DFT results

Formula; Space group; System; Functional; Minimum O-Cu distance [Å]
Cu; Fm-3m; Ru-O pair (Ru on Cu's site and interstitial O), 108-site supercell, 3.09 Å apart, sharing 3 host neighbours, O beside 6 Cu; r2SCAN meta-GGA; 1.97